1. ZrTiCoNiGe2 in Pm: DFT-r2SCAN mean distance from Zr to its 16 nearest neighbours 2.991 Å, mean distance from Ti to its 16 nearest neighbours 2.985 Å